First-principles data

Ta_Ru at the RuAl(110)/α-quartz SiO2(0001) coincidence interface with O-terminated SiO2, solute coverage 1 atom per 1.26 nm², 10:6 coincidence cell, 0° rotation, SiO2 strained 1.1% and -1%
functional: RPBE
remark: not checked against measurements; an idealized interface, with no sites tried inside the SiO2; the partner has distorted; the host has moments that may be an artifact; the interface was relaxed in a higher electronic state
E_seg at the most stable segregation site, relative to a substitutional site in bulk RuAl (negative if bound): -2.29 eV

In-Ga-O in the amorphous phase (In:Ga at. ratio 2:1), O atom (bonded to 2 In and 1 Ga at 1.86 to 2.11 Å), non-defective cell, melt-quench realization 8
functional: HSE06 on r2SCAN geometries
remark: such values missed their lab check; a learned potential made the glass
oxygen-17 quadrupolar coupling C_Q: 3.78 MHz

baddeleyite-type hafnium oxide, barium–copper defect pair (Ba_Hf–Cu_i), charge +1, spin 1, about C1 symmetry, nucleus: O with 1 Cu at 1.93 Å and 3 Hf at 2.11 to 2.22 Å, 1.93 Å from the atom with the most spin
functional: hybrid DFT (HSE06)
p-projected spin magnetization within the atom's PAW sphere: 0.078 electrons

nitrogen-vacancy–hydrogen complex near the interface of Si3N4-capped polar Al0.25Ga0.75N, Al0.25Ga0.75N(000-1)/a-Si3N4, N face, interface 2, distance 1.4 Å into a-Si3N4
functional: hybrid DFT (HSE06)
remark: one site in one model
M_tot (spin) for charge state +1: 1 μB
d_min of the H atom (bond to Si, q = +1): 1.511 Å
IAO atomic charge of H for the defect in charge state +1: -0.13 e
highest Hirshfeld atomic spin density, on Si, q = +1: 0.35 μB